{"formula": "Sr2Sc2O5", "sg": "P4/mmm", "xc": "rigid-ion Morse (force field)", "lowest optical phonon at the zone centre (negative if imaginary) [cm⁻¹]": 67.89}
{"formula": "SrMnAgP", "sg": "P4/nmm", "xc": "HSE06", "theoretical band gap [eV]": 0.00}
{"formula": "RaMnSeO6", "sg": "P312", "case": "at 6 gigapascals", "xc": "SCAN", "largest spin moment on one atom [μB]": 2.647}
{"formula": "Sr4Al5La", "sg": "P4/mmm", "xc": "HSE06", "volume [Å³ per atom]": 30.1}
{"formula": "TaNbCo5Ni", "sg": "P4/mmm", "xc": "PBEsol", "density of states within about 0.2 eV of the Fermi level [states/eV per atom]": 0.997}
{"formula": "Ta2Ru5Co", "sg": "P4/mmm", "case": "biaxial ε_∥ = -3%, (100) plane", "xc": "r2SCAN", "volume [Å³ per atom]": 13.8}
{"formula": "Fe2Co5Ni5", "sg": "C2/m", "xc": "PET-OMat-S (machine-learned potential)", "formation energy [eV per atom]": -0.02}
{"formula": "MgAu5Ag2", "sg": "I4/mmm", "case": "biaxial ε_∥ = +0.75%, (100) plane", "xc": "EAM (force field)", "volume [Å³ per atom]": 17.2}